Computed values

* amorphous Al2O3 on amorphous InGaZnO4, Ga atom (bonded to 4 O at 1.81 to 1.92 Å; 3.4 Å into the amorphous InGaZnO4 from the interface) in a stack: PBEsol ΔSCF on HSE06 geometries (remark: atoms' shifts narrowly missed their lab check; one small model of the interface) core-level Ga 2p binding-energy shift (relative to the mean line inside the amorphous InGaZnO4) -0.13 eV, initial-state part of the Ga 2p shift (relative to the mean line inside the amorphous InGaZnO4) -0.12 eV, final-state (screening) part of the Ga 2p shift (relative to the mean line inside the amorphous InGaZnO4) -0.01 eV
* a-InGaZnO<sub>4</sub> at a low density of 5.24 g/cm³, Ga atom (neighbours O at 1.81, 1.81, 1.85 and 1.94 Å; nearest metal Zn at 3.02 Å; 2.34 Å from the defect) at interstitial H (charge +1; as a hydroxyl; nearest metals Ga at 2.3 Å, Zn at 2.6 Å, In at 2.6 Å, Zn at 3.1 Å and Zn at 3.4 Å): HSE06 ΔSCF on r²SCAN geometries (remark: not checked against measurements; a learned potential made the glass; without the cell's charged background, about 0.2 eV higher per unit of positive charge) core-level Ga 2p binding-energy shift (relative to its element's mean in the defect-free film) -0.02 eV
* amorphous Ga-Zn oxide (Ga:Zn = 2:1), Ga atom (with a share of the trapped electrons; neighbours O at 1.88, 1.92 and 1.93 Å; nearest metal Zn at 2.35 Å; 3.33 Å from the defect) at interstitial H (charge -1; as a hydroxyl; nearest metals Ga at 2.4 Å, Zn at 2.4 Å, Ga at 2.7 Å, Ga at 2.9 Å and Ga at 2.9 Å): LAK ΔSCF on r²SCAN geometries (remark: not checked against measurements; a learned potential made the glass; metals trap two of the electrons, and in HSE06 such forms are almost never as stable as charge +1; includes a lasting rearrangement of the glass; without the cell's charged background, about 0.2 eV higher per unit of positive charge) core-level Ga 2p binding-energy shift (relative to its element's mean in the defect-free film) -0.80 eV
* amorphous 1:1:2 indium-gallium-zinc oxide, Ga atom (neighbours O at 1.77, 1.78 and 1.83 Å; nearest metal Ga at 2.90 Å; 2.96 Å from the defect) at an O vacancy (charge +2; the missing O was bonded to 1 In, 1 Ga and 2 Zn; nearest metals Zn at 2.4 Å, In at 2.5 Å, Zn at 2.7 Å, Zn at 2.9 Å and Ga at 3.0 Å): HSE06 ΔSCF on r²SCAN geometries (remark: not checked against measurements; a learned potential made the glass; includes a lasting rearrangement of the glass; without the cell's charged background, about 0.2 eV higher per unit of positive charge) core-level Ga 2p binding-energy shift (relative to its element's mean in the defect-free film) 1.15 eV
* amorphous InGaZnO<sub>4</sub> with an amorphous SiO<sub>2</sub> overlayer (model #2), Ga atom (bonded to 4 O at 1.82 to 1.87 Å; 2.3 Å from the defect's centre; 3.5 Å into the amorphous InGaZnO4 from the interface) at interstitial H (charge +1; 5.0 Å into the amorphous InGaZnO4 from the interface) in a stack: HSE06 ΔSCF (remark: atoms' shifts narrowly missed their lab check; one small model of the interface; includes a wider rearrangement of the stack) core-level Ga 2p binding-energy shift (relative to the mean line inside the amorphous InGaZnO4 without the defect) 0.32 eV
* amorphous In-Ga-Zn oxide (In:Ga:Zn = 3:1:1), Ga atom (with a share of the trapped electrons; neighbours O at 1.85, 1.87 and 1.98 Å; nearest metal In at 2.67 Å; 4.91 Å from the defect) at an O vacancy holding one H (charge -1; as H on metal; the missing O was bonded to 3 In and 1 Ga; nearest metals Ga at 1.7 Å, In at 2.4 Å, In at 2.6 Å, In at 2.9 Å and In at 3.4 Å): r²SCAN ΔSCF (remark: not checked against measurements; a learned potential made the glass; it may ionize in a larger cell; metals trap two of the electrons, and in HSE06 such forms are almost never as stable as charge +1; includes a lasting rearrangement of the glass; without the cell's charged background, about 0.2 eV higher per unit of positive charge) core-level Ga 2p binding-energy shift (relative to its element's mean in the defect-free film) -0.83 eV
* amorphous 5:1:3 indium-gallium-zinc oxide, Ga atom (neighbours O at 1.80, 1.86 and 1.87 Å; H at 1.70 Å; nearest metal In at 2.95 Å; 1.7 Å from the defect) at an O vacancy holding one H (charge +1; as H on metal; the missing O was bonded to 2 In, 1 Ga and 1 Zn; nearest metals Ga at 2.0 Å, In at 2.3 Å, In at 2.5 Å, Zn at 2.5 Å and In at 3.4 Å): r²SCAN ΔSCF (remark: not checked against measurements; a learned potential made the glass; without the cell's charged background, about 0.2 eV higher per unit of positive charge) core-level Ga 2p binding-energy shift (relative to its element's mean in the defect-free film) 0.25 eV
* CuAu-I ordered In<sub>0.5</sub>Ga<sub>0.5</sub>As (#115), antisite arsenic on the gallium sublattice, In and Ga in alternate (001) planes (the real alloy is mostly random), charge 0, atom: Ga with 4 As at 2.44 to 2.48 Å, 4.3 Å from the defect: PBEsol ΔSCF on r²SCAN geometries (remark: such values missed their lab check, which had only other elements; one k-point can split like atoms by about 0.3 eV) core-level Ga 2p binding-energy shift (relative to the perfect crystal) -0.08 eV